First-principles data

* a free-standing (010) film of 6 cation layers cut from antipolar orthorhombic (Pbca) HfO2, indexed on a 10.0 × 5.2 × 5.0 Å cell, at -3% biaxial strain, bare: one-shot HSE06 on r2SCAN+rVV10 orbitals and geometries (remark: not checked against measurements; the k-mesh can miss a band edge) ionisation potential averaged over the two faces 8.73 eV, mean of the top- and bottom-surface EAs 3.08 eV, calculated band gap E_g (counting any surface states) 5.7 eV